When an O atom (in C7H5CoO2; bonded to C, and to Hf of the surface) of reacted CoCp(CO)2 (turned into C7H7CoNO2 (with NH2 from the slab, on Hf)) on aminated m-HfO2(001) with 3.8 bridging NH2/nm² and 3.8 bridging OH/nm² (coverage 0.95 per nm²) is calculated with HSE06 ΔSCF on r2SCAN+rVV10 geometries (remark: its lab check passed, but had no case like this; the surface is metastable, as it has a lower form; other products may be lower), the core-level O 1s binding energy (from the vacuum level of the adsorbate-free surface, calibrated to one measured line) is 537.07 eV and the core-level O 1s binding-energy shift (relative to the substrate's own line) is 2.38 eV.